Computed values

r2SCAN predicts that Sc₄Co (I4₁/amd, no. 141) has an electrons per atom (filled shells, Sc 3d) of 1.9, a band centre from the Fermi level (filled shells, Sc 3d) of -1.31 eV, an electrons per atom (filled shells, Co 3d) of 8.0 and a band centre from the Fermi level (filled shells, Co 3d) of -2.05 eV.
r2SCAN gives Ba₃YRu₂O₉ (P3̄m1, no. 164) an electrons per atom (filled shells, O 2p) of 5.0 and a band centre from the Fermi level (filled shells, O 2p) of -3.60 eV.
r2SCAN predicts that Ba₆Sr₂Cu₇CoO₂₄ (Pmm2, no. 25) has an electrons per atom (filled shells, O 2p) of 5.0 and a band centre from the Fermi level (filled shells, O 2p) of -2.12 eV.
r²SCAN+rVV10 predicts that CaMg5Sb4 (P-3m1) has an electrons per atom (filled shells, Sb 5s) of 1.8, a band centre from the valence band top (filled shells, Sb 5s) of -9.24 eV, an electrons per atom (filled shells, Sb 5p) of 5.0 and a band centre from the valence band top (filled shells, Sb 5p) of -2.29 eV.
r2SCAN gives Y2CoGa4Ge2 (I4/mmm) an electrons per atom (filled shells, Y 4d) of 2.3, a band centre from the Fermi level (filled shells, Y 4d) of -2.76 eV, an electrons per atom (filled shells, Co 3d) of 8.0, a band centre from the Fermi level (filled shells, Co 3d) of -1.88 eV, an electrons per atom (filled shells, Ga 4s) of 1.1 and a band centre from the Fermi level (filled shells, Ga 4s) of -6.93 eV.
r2SCAN gives Rh2Cu (C2/m) an electrons per atom (filled shells, Rh 4d) of 8.2, a band centre from the Fermi level (filled shells, Rh 4d) of -2.95 eV, an electrons per atom (filled shells, Cu 3d) of 9.7 and a band centre from the Fermi level (filled shells, Cu 3d) of -2.64 eV.
r2SCAN predicts that La₂GeSi₃ (Imm2, no. 44) has an electrons per atom (filled shells, La 5d) of 2.2, a band centre from the Fermi level (filled shells, La 5d) of -2.72 eV, an electrons per atom (filled shells, La 4f) of 0.2, a band centre from the Fermi level (filled shells, La 4f) of -1.56 eV, an electrons per atom (filled shells, Ge 4s) of 1.3 and a band centre from the Fermi level (filled shells, Ge 4s) of -9.20 eV.
r2SCAN predicts that LaAg₉Zn₃ (C2/m, no. 12) has an electrons per atom (filled shells, La 5d) of 2.4, a band centre from the Fermi level (filled shells, La 5d) of -2.33 eV, an electrons per atom (filled shells, La 4f) of 0.2, a band centre from the Fermi level (filled shells, La 4f) of -2.23 eV, an electrons per atom (filled shells, Ag 4d) of 9.8 and a band centre from the Fermi level (filled shells, Ag 4d) of -5.00 eV.
r²SCAN+rVV10 predicts that GaRhF6 (C2/m) has an electrons per atom (filled shells, Ga 4s) of 0.4, a band centre from the valence band top (filled shells, Ga 4s) of -7.82 eV, an electrons per atom (filled shells, Ga 4p) of 0.5, a band centre from the valence band top (filled shells, Ga 4p) of -5.91 eV, an electrons per atom (filled shells, Rh 4d) of 7.0 and a band centre from the valence band top (filled shells, Rh 4d) of -1.87 eV.
r2SCAN gives L12 MnZn₃ an electrons per atom (filled shells, Mn 3d) of 5.9, a band centre from the Fermi level (filled shells, Mn 3d) of -2.87 eV, an electrons per atom (filled shells, Zn 3d) of 10 and a band centre from the Fermi level (filled shells, Zn 3d) of -7.74 eV.
r2SCAN predicts that BaSc₂O₄ (Fd3̄m, no. 227) has an electrons per atom (filled shells, Ba 5p) of 5.8, a band centre from the valence band top (filled shells, Ba 5p) of -10.11 eV, an electrons per atom (filled shells, Sc 3d) of 1.2, a band centre from the valence band top (filled shells, Sc 3d) of -2.31 eV, an electrons per atom (filled shells, O 2p) of 5.1 and a band centre from the valence band top (filled shells, O 2p) of -1.80 eV.
r²SCAN+rVV10 gives Ba₂CeUSe₆ (P2₁/c, no. 14) an electrons per atom (filled shells, U 5f) of 2.8, a band centre from the Fermi level (filled shells, U 5f) of -1.89 eV, an electrons per atom (filled shells, Se 4p) of 4.7 and a band centre from the Fermi level (filled shells, Se 4p) of -2.73 eV.
r²SCAN+rVV10 predicts that CsCeSiSe₄ (P2₁2₁2₁, no. 19) has an electrons per atom (filled shells, Cs 5p) of 6.0, a band centre from the valence band top (filled shells, Cs 5p) of -8.84 eV, an electrons per atom (filled shells, Ce 5d) of 1.7, an electrons per atom (filled shells, Ce 4f) of 1.2, a band centre from the valence band top (filled shells, Ce 4f) of -0.25 eV and an electrons per atom (filled shells, Si 3p) of 2.3.
r2SCAN gives La4CoPd (C2/c) an electrons per atom (filled shells, La 5d) of 2.3, a band centre from the Fermi level (filled shells, La 5d) of -1.53 eV, an electrons per atom (filled shells, La 4f) of 0.2, a band centre from the Fermi level (filled shells, La 4f) of -1.44 eV, an electrons per atom (filled shells, Co 3d) of 7.9 and a band centre from the Fermi level (filled shells, Co 3d) of -1.81 eV.
r²SCAN+rVV10 predicts that C₁₂H₁₄N₂O₇S (P1̄, no. 2) has an electrons per atom (filled shells, C 2p) of 2.6, a band centre from the valence band top (filled shells, C 2p) of -5.53 eV, an electrons per atom (filled shells, H 1s) of 0.5, a band centre from the valence band top (filled shells, H 1s) of -7.09 eV, an electrons per atom (filled shells, O 2p) of 4.8 and a band centre from the valence band top (filled shells, O 2p) of -4.40 eV.
r2SCAN gives LaZrNi₈B₂ (P6/mmm, no. 191) an electrons per atom (filled shells, Ni 3d) of 8.8, a band centre from the Fermi level (filled shells, Ni 3d) of -2.29 eV, an electrons per atom (filled shells, B 2p) of 2.8 and a band centre from the Fermi level (filled shells, B 2p) of -4.85 eV.
r²SCAN+rVV10 gives Rb₄Np₃PuSe₈ (R3̄m, no. 166) an electrons per atom (filled shells, Rb 4p) of 6.0, a band centre from the valence band top (filled shells, Rb 4p) of -11.82 eV, an electrons per atom (filled shells, Np 6d) of 1.9, an electrons per atom (filled shells, Np 5f) of 4.2, a band centre from the valence band top (filled shells, Np 5f) of -0.71 eV and an electrons per atom (filled shells, Pu 6d) of 2.0.
r²SCAN+rVV10 predicts that Bi4O4ICl3 (P4mm) has an electrons per atom (filled shells, I 5p) of 5.3, a band centre from the valence band top (filled shells, I 5p) of -1.37 eV, an electrons per atom (filled shells, Cl 3p) of 5.5 and a band centre from the valence band top (filled shells, Cl 3p) of -2.47 eV.
r²SCAN+U gives manganese cordierite Mn₂Al₄Si₅O₁₈ an electrons per atom (filled shells, O 2p) of 5.2 and a band centre from the valence band top (filled shells, O 2p) of -3.70 eV.
r2SCAN gives Ti₂V₄Fe₃C₃ (C2/c, no. 15) an electrons per atom (filled shells, C 2p) of 3.3 and a band centre from the Fermi level (filled shells, C 2p) of -4.31 eV.
r2SCAN predicts that VFe₄Ga (C2/m, no. 12) has an electrons per atom (filled shells, V 3d) of 3.9, a band centre from the Fermi level (filled shells, V 3d) of -2.39 eV, an electrons per atom (filled shells, Fe 3d) of 6.8, a band centre from the Fermi level (filled shells, Fe 3d) of -2.68 eV, an electrons per atom (filled shells, Ga 4s) of 1.2 and a band centre from the Fermi level (filled shells, Ga 4s) of -7.59 eV.
r2SCAN predicts that beta-B₂O₃ (Cmc2₁, no. 36) has an electrons per atom (filled shells, B 2p) of 1.1, a band centre from the valence band top (filled shells, B 2p) of -6.21 eV, an electrons per atom (filled shells, O 2p) of 4.9 and a band centre from the valence band top (filled shells, O 2p) of -3.96 eV.
r2SCAN predicts that Ta2V3Sn (P63/mmc) has an electrons per atom (filled shells, Sn 5p) of 3.1 and a band centre from the Fermi level (filled shells, Sn 5p) of -3.65 eV.
r²SCAN+rVV10 gives TlYbInTe₃ (Cmcm, no. 63) an electrons per atom (filled shells, Tl 6s) of 1.9, a band centre from the Fermi level (filled shells, Tl 6s) of -5.99 eV, an electrons per atom (filled shells, Tl 6p) of 1.0, an electrons per atom (filled shells, Yb 5d) of 1.6, an electrons per atom (filled shells, Yb 4f) of 13.8 and a band centre from the Fermi level (filled shells, Yb 4f) of -0.24 eV.